{"compound": "the rock-salt ZrN(001) / fcc Rh(111) junction", "system": "listed from the bottom up, matched at 3:5 surface cells, strained by up to 1.2%, each crystal's close-packed rows turned from the last one's by 14°", "method": "DFT-PBEsol", "remark": "the same calculation in r2SCAN missed its lab check; an idealized interface", "adhesion work Wa of Rh on underlying ZrN [J/m2]": 2.63}
{"compound": "XeF2 on unpassivated amorphous InGaZnO4", "system": "coverage 0.86 per nm², intact", "method": "r2SCAN+rVV10", "remark": "not checked against measurements; one small patch, and a learned potential made the glass; at best metastable, as a reacted form is lower in r2SCAN+rVV10", "E_slab+ads − E_slab − E_ads,free [eV]": -1.09}
{"compound": "CH2* on γ-TiAl(110) with Al termination", "method": "optB88-vdW//rev-vdW-DF2", "remark": "the same calculation in rev-vdW-DF2 missed its lab check", "reaction energy of formation from gaseous CH4 and gaseous H2 [eV]": 0.51}
{"compound": "a-In–Ga–Zn–O with cation ratio In:Ga:Zn = 4:2:3", "system": "In atom (with a share of the trapped electrons; neighbours O at 2.17, 2.25, 2.28 and 2.53 Å; nearest metal In at 3.10 Å; 3.25 Å from the defect) at an O vacancy (charge 0; the missing O was bonded to 2 In and 2 Zn; nearest metals In at 2.1 Å, Zn at 2.1 Å, Zn at 2.6 Å, In at 3.2 Å and In at 3.5 Å)", "method": "DFT (r2SCAN)", "remark": "such values missed their lab check, which had only other elements; a learned potential made the glass; it may ionize in a larger cell; includes a lasting rearrangement of the glass", "QCC C_Q for In-115 [MHz]": -279, "asymmetry parameter of the nuclear quadrupole interaction": 0.46}
{"compound": "gaseous Ir(SiH3)(CO)", "system": "name: carbonyl(silyl)iridium", "method": "B2GP-PLYP-D3(BJ)//ωB97X-D3(BJ)", "remark": "not checked against measurements", "vertical ionisation energy (VIE) [eV]": 8.46, "adiabatic ionisation potential (AIP) for forming the rearranged cation [eV]": 7.82, "EA (vertical) [eV]": 1.24, "vertical detachment energy of the anion [eV]": 3.34}
{"compound": "single Sr atom on suspended single-layer 1H-TaS2 with one V_S in the top face", "system": "where it lands from above", "method": "rev-vdW-DF2", "Sr Bader charge [e]": 1.54, "Hirshfeld-partitioned spin magnetization on Sr [μB]": 0.00, "spin moment of the whole cell (N↑ − N↓) [μB]": 0, "shortest Sr–S interatomic distance [Å]": 2.83}
{"compound": "gaseous HOSFO", "method": "ωB97M-V//ωB97X-D3(BJ)", "remark": "not checked against measurements", "adiabatic ionization energy [eV]": 11.24}
{"compound": "S–Cd pair (neutral atoms, isolated)", "system": "lowest electronic state found, head-on collision, by centre-of-mass energy", "method": "scalar-relativistic MP2", "remark": "not checked against measurements", "classical turning point at 1000 eV [Å]": 0.562, "classical turning point at 3000 eV [Å]": 0.3821}